Computed values

With DFT-PBEsol, we obtain for intermetallic SmIrPt (Imma, no. 74) a magnetic moment of 1.85 μB per atom.
Calculations on K2VBr3F (Immm) with DFT-r2SCAN (remark: not the ground state) yield a magnetic moment of 0.43 μB per atom.
Calculations on FeNO2F6 (Cmmm, no. 65) (P = 6 GPa) with HSE06+D3(BJ) yield a magnetic moment of 0.30 μB per atom.
Calculations on AuO2F6 (P-1, no. 2) (P = 4 GPa) with r2SCAN+D3(BJ) yield a magnetic moment of 0.11 μB per atom.
Calculations on intermetallic FeBe3 (P4/mmm, no. 123) (+1.6% uniaxial strain parallel to [110]) with DFT-PBEsol (remark: not the ground state) yield a magnetic moment of 0.00 μB per atom.
Calculations on francium iron fluoride (FrFeF6) (R-3, no. 148) (lattice fixed to that of FrOsF6) with DFT-r2SCAN yield a magnetic moment of 0.38 μB per atom.
With DFT-HSE06, we obtain for magnesium manganese oxide (MgMn2O3) (Immm, no. 71) (remark: not the ground state) a magnetic moment of 1.67 μB per atom.
In the lab, Ni3Al (Pm-3m) shows a saturation moment per atom of 0.0575 μB (L12). With vdW-DF2, we obtain for gamma′-Ni3Al (Pm-3m) a magnetic moment of 0.17 μB per atom.
Calculations on intermetallic TaIrCoAl (R3m, no. 160) (biaxial ε_∥ = -2%, (110) plane) with DFT (LDA) yield a magnetic moment of 0.00 μB per atom.
When unstrained Fe3Pt (Cu3Au (L1_2) type, ordered, Pm-3m) is measured, the saturation moment per atom is 2.2 μB (extrapolated to 0 K, magnetization). Calculations on L12 Fe3Pt (biaxial ε_∥ = +1.5%, (111) plane) with DFT (LDA) yield a magnetic moment of 2.01 μB per atom.
Calculations on intermetallic Ti2Au3Ag (P4mm, no. 99) with PBEsol+SOC yield a magnetic moment of 0.11 μB per atom.
Calculations on intermetallic Ti3Mn2Fe (P4/mmm, no. 123) (biaxial ε_∥ = -3%, (001) plane) with PBEsol+SOC yield a magnetic moment of 0.01 μB per atom.
Calculations on Fe7Ga (I4/mmm) (+1.5% biaxial strain in the (110) plane) with DFT-HSE06 yield a magnetic moment of 2.52 μB per atom.
Calculations on ZrTiFeAl3 (R3m) with DFT-PBEsol yield a magnetic moment of 0.24 μB per atom.
Calculations on MnCoZn4 (P4/mmm) (-3% uniaxial strain along [100], other dimensions held) with DFT-r2SCAN yield a magnetic moment of 0.82 μB per atom.
Calculations on Mg3Zn3Y4Mn2 (I4/mmm) with DFT-PBEsol yield a magnetic moment of 0.54 μB per atom.